Task: estimate the PBEsol result for a neutral N interstitial in hcp Pd (P63/mmc) (36-atom cell) (remark: doubtful).
Answer: electronic density of states near the Fermi level (within about 0.4 eV) 1.487 states/eV per atom

Q: What does PBE give for a (11-20)-oriented surface of TiHfCN (R3m, No. 160) (thickness t = 4.7 Å)?
A: The electronic density of states near the Fermi level (within about 0.2 eV) is 0.346 states/eV per atom.

Task: estimate the LDA result for Cu at the Ag position (Cu_Ag) in AgAl (R-3m, No. 166) (1 out of 16).
Answer: electronic density of states near the Fermi level (within about 0.4 eV) 0.333 states/eV per atom

Task: estimate the PBEsol result for a (11-20)-oriented surface of CdAs2O6 (P-31m, No. 162) (thickness t = 7.3 Å).
Answer: EA 6.09 eV

Q: What does LDA give for a (010)-oriented surface of NiCu5 (C2/m, No. 12) (thickness t = 3.8 Å) (remark: doubtful: it includes the strain energy of another functional's geometry)?
A: The surface energy per unit area is 2.16 J/m².

Q: What does PBE+D3(BJ) give for a neutral S antisite on the W site (S_W) (site 2 of 3) in W3MoS2Se6 (P3m1, No. 156) (pure-element reservoirs, 36-atom supercell)?
A: The formation enthalpy is 4.80 eV.

Q: What does WC give for B2 IrAl (Pm-3m) (remark: doubtful)?
A: The electronic density of states near the Fermi level (within about 0.4 eV) is 0.257 states/eV per atom.

Q: What does r²SCAN give for a (10-10)-oriented surface of hcp Au (thickness t = 15.1 Å)?
A: The electronic density of states near the Fermi level (within about 0.4 eV) is 0.307 states/eV per atom.

Task: estimate the LDA result for a (100)-oriented surface of Sc2AlN3 (C2/m, No. 12) (thickness t = 9.2 Å).
Answer: EA 3.72 eV

Q: What does PBEsol give for the (11-20) surface of InGa2Sb2Bi (P3m1) (8.9 Å film)?
A: The mean nearest-neighbour (NN) spacing is 2.689 angstrom, the slab thickness between the outermost nuclei is 7.630 angstrom and the minimum interatomic distance is 2.637 angstrom.

Task: estimate the PBE result for a (100)-oriented surface of HfTi2 (C2/m, No. 12) (thickness t = 5.3 Å).
Answer: electronic density of states near the Fermi level (within about 0.2 eV) 1.450 states/eV per atom

As measured, In0.5Al0.5P (alloy, F-43m) has a smallest direct gap of 2.61 eV (film, 6e+17 carriers per cm³, p-type cladding layer in laser structure, photoreflectance).
Q: What does BLYP give for CuPt-ordered In0.5Al0.5P (R3m, No. 160)?
A: The calculated largest gap near EF is 1.529 eV and the calculated occupied-unoccupied gap is 1.529 eV.